When SnCuBa(010) surface [C2/m, no. 12] (8.7 Å film) is calculated with r2SCAN meta-GGA, the E_vac − E_F is 3.26 eV.
When Pd₂IrTe₆(101̄0) surface [P3̄1m, no. 162] (6.2 Å film) is calculated with r2SCAN meta-GGA, the E_vac − E_F is 5.02 eV.
When Rh₂Ti₂Y(100) surface [I4/mmm, no. 139] (4.2 Å film) is calculated with r2SCAN+SOC, the E_vac − E_F is 3.85 eV.
We ran rev-vdW-DF2 on a 2D sheet of tantalum triselenide (TaSe₃) [P2₁/m, no. 11] (2 layers) and found that its E_vac − E_F is 5.16 eV.